DFT results

With HSE06 hybrid DFT, we obtain for the (110) facet of Bi₂O₇Ti₂ (C2/m) (11.2 Å thin film) a surface energy per unit area of 0.46 J/m2.
With HSE06 hybrid DFT, we obtain for the (100) facet of CN₂O₃Ti₆ (C2/m) (12.8 Å thin film) (remark: doubtful: it includes the strain energy of another functional's geometry) a surface energy per unit area of 1.45 J/m2.
Calculations on the (110) facet of BaMg₃ (Fm3̄m) (11.0 Å thin film) with r2SCAN+SOC (remark: doubtful: it includes the strain energy of another functional's geometry) yield a surface energy per unit area of 0.48 J/m2.
With MACE-MPA-0 (machine-learned potential), we obtain for the (100) facet of Fe₃Ni₂Pt (Cmmm) (5.4 Å thin film) a surface energy per unit area of 2.19 J/m2.